DFT results

rhombohedral AgAl2Ni(11-20) slab in R-3m, rhombohedral, film 7.0 angstroms in thickness by r²SCAN+rVV10 => work function φ 4.54 eV
cubic Ce3O8Zr in Pm-3m, cubic by PBEsol => harmonic mean of the directional hole effective masses 2.287 m_e, Hill-averaged shear modulus G_H 84.28 GPa, isotropic Young's modulus in the Voigt–Reuss–Hill (VRH) scheme 222.5 GPa, maximum phonon frequency at Γ (simulation cell) 601.3 cm^-1, polycrystalline Poisson's ratio ν (Hill average) 0.320, longitudinal sound velocity v_l (polycrystalline) 6.712 km/s
nisbite (nickel diantimonide), (0 1 0) surface, film 15.9 angstroms in thickness by PBE => surface energy 0.75 J/m²
AuGaAl in R-3m by PBEsol => N(E) within ~0.4 eV of E_F 0.278 states/eV per atom
InGaAl2O6 in Cm by PBE => harmonic mean of the directional hole effective masses 2.903 m_e, enthalpy of mixing ΔH_mix from the Cm end members GaAlO3 and InAlO3 -32.01 meV per atom
orthorhombic BaHfTe3 in Pnma, orthorhombic by PBEsol => average volume per atom 33.0 Å³ per atom
trigonal Cd6SSeTe4 in P3, trigonal by r2SCAN => harmonic mean of the directional hole effective masses 0.253 m_e, enthalpy of mixing ΔH_mix from the P31m end members Cd3SeTe2 and Cd3STe2 -0.541 meV per atom
tetragonal zinc antimonite (ZnSb2O4) in P42/mbc, tetragonal, Sn incorporated on the Sb sublattice (Sn_Sb), substitution level 1/8 by MS2 (remark: doubtful) => total spin moment m_s of the cell 1 μB
zinc-blende aluminum phosphide in F-43m, cubic by PBE0@PBE => computed band gap 2.93 eV [lab value: band gap 2.49 eV (zincblende, 0 K, indirect)]
trigonal MoSSeTe2W in P3m1, trigonal, neutral vacant Mo site (Va_Mo) (next to 3 Se and 3 Te), calculated in a cell of 36 atoms by rev-vdW-DF2 => mean outward displacement of first-shell atoms from the defect site -0.041 Å, maximum displacement of a host atom from its unrelaxed position 0.180 Å
chalcopyrite-type zinc tin antimonide(1 1 0) slab, film 6.7 angstroms in thickness by PBEsol => work function φ 4.73 eV
monoclinic AlAs2In2P(0 1 0) slab in Cm, monoclinic, film 8.4 angstroms in thickness by r2SCAN => CBM depth below vacuum 3.85 eV
monoclinic AlBN2 in Cm, monoclinic by PET-OMat-S (machine-learned potential) => ΔH_f -1.15 eV/atom
orthorhombic Bi2BrISe2 in Pmn21, orthorhombic by HSE06 (remark: doubtful: it includes the strain energy of another functional's geometry) => enthalpy of mixing ΔH_mix from the Pnma end members BiSeI and BiSeBr 2.481 meV per atom
hcp Co in P63/mmc, Zn substituting for Co, 6.25% Zn by r2SCAN => N(E) within ~0.4 eV of E_F 0.791 states/eV per atom, spin polarisation in the vicinity of the Fermi level -66.51 %, total spin moment m_s of the cell 25.52 μB, largest single-site spin moment (m_max) 1.863 μB
zinc-blende BiTl by PBE => N(E) within ~0.2 eV of E_F 0.280 states/eV per atom, Fermi-surface average of v_F 6.728 10⁵ m/s
hexagonal NbS2Te2W in P-6m2, hexagonal by rev-vdW-DF2 => a-axis length 3.319 Å, lattice parameter c 13.65 Å
hexagonal PbS2Ta(11-20) slab in P63/mmc, hexagonal, film 6.8 angstroms in thickness by PBEsol (remark: doubtful) => N(E) within ~0.2 eV of E_F 0.308 states/eV per atom
rhombohedral GeSi7 in R3m, rhombohedral, P incorporated on the Si sublattice (P_Si) (site 6 of 7), substitution level 1/28 by PBE => computed max. energy gap near E_F 0.256 eV, computed electronic gap between occupied and empty levels 0.000 eV
rhombohedral AlGaHgO4(11-20) slab in R3m, rhombohedral, film 7.8 angstroms in thickness by MACE-MPA-0 (machine-learned potential) => surface energy 0.09 J/m²
orthorhombic C3Ge3Si4Sn2 in Pmm2, orthorhombic by PBE => N(E) within ~0.4 eV of E_F 0.060 states/eV per atom
orthorhombic CuIrNi2 in Pmmm, orthorhombic by WC => N(E) within ~0.2 eV of E_F 1.463 states/eV per atom, Fermi-surface average of v_F 1.989 10⁵ m/s, spin polarisation in the vicinity of the Fermi level -5.18 %, largest single-site spin moment (m_max) 0.174 μB
pyrochlore lanthanum hafnate, N incorporated on the O sublattice (N_O) (next to 4 La), substitution level 1/28 by PBE => computed max. energy gap near E_F 4.134 eV, computed electronic gap between occupied and empty levels 0.000 eV [lab value: La2Hf2O7 (Fd-3m): band gap 5.6 eV (film, photoconductivity)]
tetragonal NZr2(1 0 0) slab in P42/mnm, tetragonal, film 13.4 angstroms in thickness by PBEsol => average nearest-neighbor distance 2.228 Å, film thickness t from the outermost nuclear positions 12.41 Å, separation of the closest pair of atoms 2.126 Å
HfSSe in P3m1, sheet, 2 layers by PBE+D3(BJ) => valence band maximum below the vacuum level 5.70 eV
4H-zinc sulphide(10-10) slab, film 10.0 angstroms in thickness by PBE => average nearest-neighbor distance 2.282 Å, film thickness t from the outermost nuclear positions 9.338 Å, separation of the closest pair of atoms 2.189 Å
silver (Ag), (10-10)-oriented film, ≈10 Å thick, Ag → Au substitution at the outermost Ag sites by PBEsol => work function φ 4.97 eV
Cd2STe in R3m by PBEsol (remark: doubtful: it includes the strain energy of another functional's geometry) => ΔH_f -0.45 eV/atom
Na8SnGeO6 in P1 by SevenNet-0 (machine-learned potential) => ΔH_f -1.45 eV/atom
tetragonal AgCuIn4 in I422, tetragonal, neutral antisite Ag on the Cu sublattice (Ag_Cu), vs. pure elements, 24 atoms/cell by PET-OMAD-S (machine-learned potential) => formation enthalpy -0.16 eV
trigonal S2Se3TeZn6 in P3m1, trigonal, As incorporated on the Se sublattice (As_Se) (site 1 of 3), substitution level 1/9 by B3LYP (remark: doubtful) => computed max. energy gap near E_F 1.154 eV, total spin moment m_s of the cell 0.000 μB, largest single-site spin moment (m_max) 0.110 μB
paraelectric SbSI in Pnma, Ge substituting for Sb, 1 in 8 by r²SCAN0 (remark: doubtful: a missing or small moment may come from starting with too little spin, or none) => computed max. energy gap near E_F 1.813 eV, computed electronic gap between occupied and empty levels 0.000 eV, total spin moment m_s of the cell 0.000 μB, largest single-site spin moment (m_max) 0.000 μB [lab value: undoped SbSI (paraelectric, Pnma): optical gap 1.95 eV (300 K, optical absorption edge)]